{"compound": "IrPt7", "space_group": "Fm-3m, no. 225", "system": "neutral platinum vacancy (V_Pt) (next to 12 Pt), 32-atom cell", "method": "DFT-r2SCAN", "average outward displacement of the defect's nearest neighbors [Å]": -0.072, "maximum change in position of a host atom [Å]": 0.072}
{"compound": "Ti3MoN2", "space_group": "C2/m", "system": "(110) surface, 11.3 Å film", "method": "rev-vdW-DF2", "vacuum work function [eV]": 3.19}
{"compound": "La5GaAl2", "space_group": "I4/mcm, no. 140", "method": "DFT-HSE06", "density of states within about 0.4 eV of the Fermi energy [states/eV per atom]": 0.798}
{"compound": "HfIrCoAl", "space_group": "F-43m", "system": "(110) surface, 8.7 Å film", "method": "optB86b-vdW", "theoretical band gap Eg [eV]": 0.00}
{"compound": "MnSn4TeSe4", "space_group": "I4/m", "method": "PBEsol+DMFT", "largest long-lived d-shell local moment in the paramagnetic state [μB]": 4.812, "largest instantaneous d-shell moment m_inst [μB]": 4.832}
{"compound": "Ag4Cd2Sn2Te7Se", "space_group": "P1", "system": "close pair", "method": "revPBE0", "remark": "doubtful: it includes the strain energy of another functional's geometry", "pair association energy (negative favors association) [eV]": -0.011}
{"compound": "IrCo2Pt", "space_group": "R-3m", "system": "(11-20) surface, 5.3 Å film", "method": "DFT-HSE06", "vacuum work function [eV]": 4.55}
{"compound": "ScNbC2", "space_group": "P63/mmc, no. 194", "method": "DFT-PBEsol", "density of states within about 0.4 eV of the Fermi energy [states/eV per atom]": 0.257}
{"compound": "Au6AgSn5", "space_group": "Pm, no. 6", "system": "neutral tin vacancy (V_Sn) (site 1 of 5), 24-atom cell", "method": "DFT-PBEsol", "density of states within about 0.4 eV of the Fermi energy [states/eV per atom]": 0.376}
{"compound": "Sc4Ru2GaSn", "space_group": "R-3m, no. 166", "system": "substitutional lead on the tin site (Pb_Sn), 1 in 4", "method": "mBEEF", "density of states within about 0.4 eV of the Fermi energy [states/eV per atom]": 0.497}
{"compound": "(001)-oriented IrBiSe surface", "space_group": "P213, no. 198", "system": "12.6 Å film", "method": "DFT (LDA)", "electron affinity (EA) [eV]": 4.72}
{"compound": "Ga2Si2O7", "space_group": "C2/m, no. 12", "method": "DFT-r2SCAN", "Debye temperature from elastic wave velocities [K]": 465.3}
{"compound": "Hf3TiN4", "space_group": "P4/mmm", "method": "DFT (LDA)", "density of states within about 0.4 eV of the Fermi energy [states/eV per atom]": 0.354}
{"compound": "Sr3SiCl2", "space_group": "C2/m", "system": "Se substituting for Cl, 1 in 10", "method": "SCAN+rVV10", "remark": "doubtful: it includes the strain energy of another functional's geometry", "substitution energy E_sub [eV]": 0.00}
{"compound": "BaSrCo4O6", "space_group": "C2/m", "method": "MACE-MPA-0 (machine-learned potential)", "remark": "doubtful: the cell and its end members may not have kept one structure", "ΔH_mix relative to SrCo2O3 (Cmmm) and BaCo2O3 (Cmmm) [meV atom⁻¹]": 8.278}
{"compound": "(001)-oriented FeAl5 surface", "space_group": "Pmma, no. 51", "system": "13.9 Å film", "method": "DFT-PBEsol", "density of states within about 0.2 eV of the Fermi energy [states/eV per atom]": 0.578}
{"compound": "(110)-oriented TiRuPtAl surface", "space_group": "P4mm, no. 99", "system": "11.1 Å film", "method": "DFT-r2SCAN", "mean NN distance [Å]": 2.557, "film thickness t from the outermost nuclear positions [Å]": 9.030, "shortest nearest-neighbor distance [Å]": 2.394}
{"compound": "(11-20)-oriented Ag3Al surface", "space_group": "R-3m, no. 166", "system": "5.8 Å film", "method": "DFT (LDA)", "remark": "doubtful: it includes the strain energy of another functional's geometry", "γ_surf [J/m²]": 1.24}
{"compound": "SiGe", "space_group": "Pmmn, no. 59", "system": "substitutional gallium on the silicon site (Ga_Si), 1 in 16", "method": "DFT-HSE06", "substitution energy E_sub [eV]": 0.51}
{"compound": "LaPdBi2", "space_group": "P4/nmm", "method": "r2SCAN+SOC", "mean atomic volume [Å³/atom]": 27.5}
{"compound": "hexagonal InN", "lab value": "band gap = 0.7 eV (300 K, direct)", "method": "M05-2X", "theoretical band gap Eg [eV]": 3.47}
{"compound": "InSiTe3", "system": "neutral tellurium vacancy (V_Te) in a sheet, 30-atom cell", "method": "HSEsol", "remark": "doubtful", "electron affinity (EA) [eV]": 4.25}
{"compound": "Zr2TiN", "space_group": "Immm, no. 71", "method": "r2SCAN+SOC", "mean atomic volume [Å³/atom]": 16.9}
{"compound": "VNi2Si3", "space_group": "P-4m2", "method": "DFT-PBEsol", "C44 [GPa]": 66.24, "Voigt-Reuss-Hill Poisson ratio ν_VRH": 0.319}
{"compound": "InSbSnS", "space_group": "R3m, no. 160", "method": "PET-MAD-S 1.6 (machine-learned potential)", "Voigt–Reuss–Hill shear modulus [GPa]": 11.45, "aggregate Young's modulus Y (VRH) [GPa]": 30.78, "C11 [GPa]": 66.47, "C12 [GPa]": 50.15, "C13 [GPa]": 12.73, "C33 [GPa]": 39.43}
{"compound": "ZrPd2In", "system": "thin film exposing the (110) face, about 7 Å thick, with Pb for the outermost In", "method": "DFT-HSE06", "remark": "doubtful", "vacuum work function [eV]": 4.07}
{"compound": "Ti5Nb3C2N6", "space_group": "Pm, no. 6", "system": "substitutional hafnium on the niobium site (Hf_Nb) (next to 1 C and 5 N), 1 in 6", "method": "r2SCAN+SOC", "remark": "doubtful: it includes the strain energy of another functional's geometry", "substitution energy E_sub [eV]": -1.32}
{"compound": "InGa2As2Sb", "space_group": "Imm2, no. 44", "method": "MACE-MPA-0 (machine-learned potential)", "enthalpy of formation [eV/atom]": -0.22}
{"compound": "Hf4Ti2Al3C3", "space_group": "C2/c, no. 15", "system": "neutral aluminum-on-titanium antisite defect (Al_Ti), 24-atom cell, from the pure elements", "method": "DFT-PBEsol", "E_form [eV]": 2.11}
{"compound": "HfNbC", "space_group": "Cm", "method": "DFT-r2SCAN", "remark": "doubtful: the cell and its end members may not have kept one structure", "ΔH_mix relative to Nb2C (P-3m1) and Hf2C (P-3m1) [meV atom⁻¹]": 15.68}
{"compound": "GaAlNSb", "space_group": "Cc, no. 9", "method": "r2SCAN+SOC", "electron effective mass m* [m_0]": 0.11}
{"compound": "ZrTaS2Te2", "space_group": "P3m1, no. 156", "system": "neutral tellurium vacancy (V_Te) (next to 3 Ta), 24-atom cell", "method": "optB88-vdW", "density of states within about 0.4 eV of the Fermi energy [states/eV per atom]": 0.417}